{"formula": "Au1 Ba2 Cu1", "sg": "Pmc2_1", "case": "neutral missing Cu atom, 32-atom cell, chemical potentials of the pure elements", "xc": "GGA-PBEsol", "defect formation enthalpy ΔHf [eV]": 0.1}
{"formula": "Ga3 Ge1 Mn8", "sg": "Amm2", "xc": "optPBE-vdW", "remark": "doubtful: it includes the strain energy of another functional's geometry", "ΔE_mix vs. I4/mmm Mn2Ge and I4/mmm Mn2Ga [meV/atom]": 9.183}
{"formula": "Mn1 Mo1 V2", "case": "(110) slab, around 8 angstroms thick, outermost manganese swapped out for iron", "xc": "r2SCAN meta-GGA", "remark": "doubtful", "electronic density of states near the Fermi level (within about 0.2 eV) [states/eV per atom]": 0.774, "near-EF spin polarization [%]": -12.28, "highest spin magnetic moment among all atomic sites [Bohr magnetons]": 2.622}
{"formula": "GaB2As2Sb", "sg": "Imm2", "xc": "mBEEF", "electronic density of states near the Fermi level (within about 0.2 eV) [states/eV per atom]": 0.059}
{"formula": "Cu3 Ge1", "sg": "Pm-3m", "case": "(311) slab, 11.0 Å slab", "xc": "r2SCAN meta-GGA", "E_surf [J/m^2]": 1.3}
{"formula": "Ca1 Cd2 Cu9", "case": "(100) slab, around 8 angstroms thick, outermost cadmium swapped out for mercury", "xc": "HSE06 hybrid DFT", "calculated E_gap [eV]": 0.0}
{"formula": "Ca3Pt4Ga4", "sg": "I-42m", "case": "neutral Ca vacancy (site 2 of 2), 33-atom cell", "xc": "HSE06 hybrid DFT", "electronic density of states near the Fermi level (within about 0.4 eV) [states/eV per atom]": 0.326}
{"formula": "C4 Nb3 Ta5", "sg": "Cm", "case": "neutral missing Nb atom (site 1 of 3), 36-atom host supercell", "xc": "HSE06 hybrid DFT", "electronic density of states near the Fermi level (within about 0.4 eV) [states/eV per atom]": 0.268}
{"formula": "Cu3 Ir4 O12", "sg": "Im-3", "case": "Au on the Cu site, 1 in every 6 substituted", "xc": "GGA-PBEsol", "electronic density of states near the Fermi level (within about 0.4 eV) [states/eV per atom]": 0.727}
{"formula": "Al2 Se1 Si1", "sg": "I-42d", "case": "As on the Si site, 1 in every 8 substituted", "xc": "SevenNet-l3i5 (machine-learned potential)", "ΔE_sub [eV]": -1.0}
{"formula": "monoclinic V6C5", "sg": "C2/m", "case": "(110) slab, 12.5 Å slab", "xc": "HSE06 hybrid DFT", "electronic density of states near the Fermi level (within about 0.2 eV) [states/eV per atom]": 0.367}
{"formula": "Al4 O12 Sc3 Y1", "sg": "Pm", "xc": "GGA-PBEsol", "average high-frequency dielectric constant": 4.383, "orientationally averaged refractive index in the long-wavelength limit": 2.094}
{"formula": "Ru4 Ti5 Zn1", "sg": "P4/mmm", "case": "(110) slab, 8.6 Å slab", "xc": "GGA-PBEsol", "E_surf [J/m^2]": 2.6}
{"formula": "Ta3Nb4CN6", "sg": "P3m1", "xc": "GAM", "electronic density of states near the Fermi level (within about 0.4 eV) [states/eV per atom]": 0.271}
{"formula": "Fe5 Ga1 Ti4", "sg": "P4/mmm", "case": "(101) slab, 8.6 Å slab", "xc": "r2SCAN meta-GGA", "remark": "doubtful", "electronic density of states near the Fermi level (within about 0.2 eV) [states/eV per atom]": 0.620, "near-EF spin polarization [%]": -5.82, "highest spin magnetic moment among all atomic sites [Bohr magnetons]": 3.014}
{"formula": "Ge4 S4 Sn1 Te1", "sg": "R3m", "case": "(11-20) slab, 5.8 Å slab", "xc": "GGA-PBEsol", "CBM depth below vacuum [eV]": 4.2}
{"formula": "Sr2Ni2As2N", "sg": "C2/m", "case": "(010) surface, 7.9 Å film", "xc": "r2SCAN meta-GGA", "E_surf [J/m^2]": 1.0}
{"formula": "Co1 Fe1 Ni1 Pt1", "sg": "I-4m2", "xc": "HSE06 hybrid DFT", "calculated E_gap [eV]": 0.0}
{"formula": "TaNbInC", "sg": "P-6m2", "case": "(11-20) surface, 7.9 Å film", "xc": "r2SCAN+SOC", "electronic density of states near the Fermi level (within about 0.2 eV) [states/eV per atom]": 0.625}
{"formula": "La3 S2 Se1", "sg": "P-3m1", "case": "neutral missing La atom (next to 6 S), 24-atom cell, chemical potentials of the pure elements", "xc": "TM", "remark": "doubtful: it includes the strain energy of another functional's geometry", "defect formation enthalpy ΔHf [eV]": 2.7}
{"formula": "Sr2CaIr", "sg": "Pnma", "xc": "HISS", "electronic density of states near the Fermi level (within about 0.4 eV) [states/eV per atom]": 0.431}
{"formula": "Bi1 La2 O2", "sg": "I4/mmm", "xc": "GGA-PBEsol", "electronic density of states near the Fermi level (within about 0.4 eV) [states/eV per atom]": 0.164}
{"formula": "Ge2 N4 Si1", "sg": "P2_1/m", "case": "(010) slab, 7.6 Å slab", "xc": "optB86b-vdW", "CBM depth below vacuum [eV]": 5.0}
{"formula": "Pt3 S4 Se4 Sn1", "sg": "Cm", "case": "neutral missing Pt atom (next to 3 S and 3 Se), 36-atom host supercell", "xc": "HSEsol", "remark": "doubtful: the cell, or its vacuum, may be too small for this result", "calculated widest band gap in the vicinity of the Fermi level [eV]": 0.533, "calculated electronic gap between occupied and empty levels [eV]": 0.533}